DFT results

dissociation of an isolated CHF2CH2 molecule into C2H3F and F⁻ upon capture of a free electron, parent molecule: 2,2-difluoroethyl radical | r2SCAN-D4//ωB97X-D3(BJ) (remark: not checked against measurements) | thermochemical threshold energy at 0 K -0.78 eV
I⁺ fragment ion production via e⁻ + BI2 → BI + I⁺ + 2e⁻ in the gas phase | PBE0-D3(BJ)//ωB97X-D3(BJ) (remark: not checked against measurements) | thermochemical threshold energy at 0 K 12.83 eV
gas-phase dissociative electron attachment e⁻ + SbMe2(iPr) → SbMe2⁻ + iPr | r2SCAN-D4//ωB97X-D3(BJ) (remark: not checked against measurements) | thermochemical threshold energy at 0 K 1.21 eV
gas-phase dissociative ionization e⁻ + Mo(CO)3(PMe3) → Mo(CO)3 + PMe3⁺ + 2 e⁻ | r2SCAN-D4//ωB97X-D3(BJ) (remark: not checked against measurements) | thermochemical threshold energy at 0 K 9.31 eV
e + PO2I → I + PO2+ + 2e (dissociative ionization, gas phase) | r2SCAN-D4//ωB97X-D3(BJ) (remark: not checked against measurements) | thermochemical threshold energy at 0 K 13.06 eV
gas-phase dissociative electron attachment e⁻ + nacnac → CH3NCCHC(CH3)NCH3⁻ + CH3, parent molecule: the neutral radical of the N,N'-dimethyl-2,4-pentanediiminato ligand | r2SCAN-D4//ωB97X-D3(BJ) (remark: not checked against measurements) | thermochemical threshold energy at 0 K 1.36 eV
dissociative electron attachment to gas-phase SnCl2(OH)2 forming OH⁻ and SnCl2(OH) | B2GP-PLYP-D3(BJ)//ωB97X-D3(BJ) (remark: not checked against measurements) | thermochemical threshold energy at 0 K 1.88 eV
the gas-phase dissociative electron attachment e⁻ + PH2(NH2) → PH2⁻ + NH2 | r2SCAN-D4//ωB97X-D3(BJ) (remark: not checked against measurements) | thermochemical threshold energy at 0 K 1.83 eV
gas-phase dissociative ionization e⁻ + Mo(NtBu)(NH2) → Mo(NtBu)⁺ + NH2 + 2 e⁻ | PBE0-D3(BJ)//ωB97X-D3(BJ) (remark: not checked against measurements) | thermochemical threshold energy at 0 K 9.85 eV
the gas-phase dissociative electron attachment e⁻ + Rh(PMe3) → Rh⁻ + PMe3 | ωB97M-V//ωB97X-D3(BJ) (remark: not checked against measurements; an atom's spin-orbit lowering may be too small) | thermochemical threshold energy at 0 K 1.22 eV
gas-phase dissociative electron attachment e⁻ + Si(NMe2)2(NEtMe) → Si(NMe2)(NEtMe) + NMe2⁻ | B2GP-PLYP-D3(BJ)//ωB97X-D3(BJ) (remark: not checked against measurements) | thermochemical threshold energy at 0 K 1.55 eV
electron-impact fragmentation of BH2(PH3) gas into the anion BH2⁻ and the cation PH3⁺ | CCSD(T)//ωB97X-D3(BJ) (remark: not checked against measurements; a ground state's spin is unsure) | thermochemical threshold energy at 0 K 11.02 eV
gas-phase dissociative attachment (e + Te(SiH3)Cl → SiH3 + TeCl⁻) | r2SCAN-D4//ωB97X-D3(BJ) (remark: not checked against measurements) | thermochemical threshold energy at 0 K 0.14 eV
gas-phase dissociative attachment (e + GaH3(NH3) → H + GaH2(NH3)⁻, anion made up of weakly associated fragments) | ωB97M-V//ωB97X-D3(BJ) (remark: not checked against measurements) | thermochemical threshold energy at 0 K 2.77 eV
H⁺ fragment ion production via e⁻ + SnH2(NH3) → SnH(NH3) + H⁺ + 2e⁻ in the gas phase | ωB97M-V//ωB97X-D3(BJ) (remark: not checked against measurements) | thermochemical threshold energy at 0 K 16.22 eV
the gas-phase ion-pair formation e⁻ + P(O)H2 → P(O)H⁺ + H⁻ + e⁻ | PBE0-D3(BJ)//ωB97X-D3(BJ) (remark: not checked against measurements) | thermochemical threshold energy at 0 K 11.85 eV
dissociation of an isolated ClO2 molecule into ClO and O⁻ upon capture of a free electron | CCSD(T)//ωB97X-D3(BJ) (remark: not checked against measurements) | thermochemical threshold energy at 0 K 1.03 eV
gas-phase dissociative electron attachment e⁻ + BMeF → BMe + F⁻ | ωB97M-V//ωB97X-D3(BJ) (remark: not checked against measurements) | thermochemical threshold energy at 0 K 2.54 eV
gas-phase dissociative electron attachment e⁻ + WOCl4(OMe2) → WOCl3(OMe2)⁻ + Cl | ωB97M-V//ωB97X-D3(BJ) (remark: not checked against measurements; far from the other functionals; a ground state's spin is unsure) | thermochemical threshold energy at 0 K 0.68 eV
dissociative electron attachment to gas-phase CoF(NH2) forming NH2⁻ and CoF | PBE0-D3(BJ)//ωB97X-D3(BJ) (remark: not checked against measurements; a ground state's spin is unsure) | thermochemical threshold energy at 0 K 2.99 eV
the gas-phase dissociative electron attachment e⁻ + Ga(OH2) → Ga⁻ + H2O | r2SCAN-D4//ωB97X-D3(BJ) (remark: not checked against measurements; an atom's spin-orbit lowering may be too small) | thermochemical threshold energy at 0 K -0.18 eV
gas-phase dissociative electron attachment e⁻ + PO(OMe)2 → PO(OMe) + OCH3⁻ | B2GP-PLYP-D3(BJ)//ωB97X-D3(BJ) (remark: not checked against measurements) | thermochemical threshold energy at 0 K 0.37 eV
the gas-phase ion-pair formation e⁻ + GaF(OH) → GaF⁺ + OH⁻ + e⁻ | CCSD(T)//ωB97X-D3(BJ) (remark: not checked against measurements) | thermochemical threshold energy at 0 K 10.74 eV
dissociation of an isolated PbOCl2 molecule into PbCl2 and O⁻ upon capture of a free electron | ωB97M-V//ωB97X-D3(BJ) (remark: not checked against measurements) | thermochemical threshold energy at 0 K -0.65 eV